Within HSE06, Al2TaPO8 (Cmmm) (at 6 GPa) is found to have a calculated smallest direct gap of 3.178 eV.